Calculated properties

compound; space group; system; method; remark; IP [eV]; expt.
Na₃Sr₃Sb₂Bi(10-10) surface; P-62m; thickness t = 14.2 Å; MS1; -; 2.76; -
ZnO(001) surface; Pnma; thickness t = 7.8 Å; DFT-r2SCAN; -; 5.43; ZnO (P63mc): ionisation energy = 7.92 eV
Sc₂CrH₆(111) surface; Fm-3m; thickness t = 7.5 Å; DFT (LDA); -; 3.41; -
Ag₂SnTiS₄(010) surface; Pmn2₁; thickness t = 13.1 Å; MVS; -; 5.75; -
AgBSe₂(110) surface; I-42d; thickness t = 8.0 Å; TM; -; 5.40; -
Ca2PtO4; Pbam; (100) surface, 5.7 Å film; SCAN+rVV10; -; 4.15; -
NdN; Fm-3m; (110) surface, 3.5 Å film; DFT-r2SCAN; -; 2.15; -
MgTeMoO₆; -; sheet; DFT-r2SCAN; -; 8.23; -
laurionite-type BaHOCl(010) surface; -; thickness t = 7.1 Å; DFT-r2SCAN; -; 5.71; -
TlCdInBr₆(11-20) surface; P312; thickness t = 3.5 Å; SG4; -; 6.88; -
Cs₂UBr₆(111) surface; Fm-3m; thickness t = 19.1 Å; MGGAC; -; 6.02; -
CoAsO4; C2/m; sheet, 2 layers; r2SCAN+D3(BJ); -; 7.74; -
PbO; Pnma; sheet, 1-layer slab; BEEF-vdW; -; 4.95; -
MgZnO₂(100) surface; Pna2₁; thickness t = 5.7 Å; BEEF-vdW; -; 5.95; -
LuBiO₄(001) surface; P2₁/c; thickness t = 7.6 Å; DFT-HSE06; -; 7.30; -
Cs₄RuO₄(001) surface; I4/m; thickness t = 11.8 Å; r2SCAN+D3(BJ)-ATM; not the ground state; 2.20; -